DFT results

ZB GaAs, nitrogen substitutional on arsenic paired with a missing gallium atom, charge -1, spin 1, about Cs symmetry, nucleus: As with 3 Ga at 2.44 to 2.46 Å, with the most spin, mean of 2 alike
functional: HSE06
remark: the isotropic part lacks core polarization; in a test radical the isotropic part was over 25% off the all-electron value
A_iso(⁷⁵As): 200 MHz
⁷⁵As dipolar hyperfine coupling A_dip (A∥ = A_iso + 2A_dip): 74.5 MHz